Simulation summary

## Rb2U2ZrSe6 [C2/m, #12]
HSE06 results
calculated direct band gap: 0.51 eV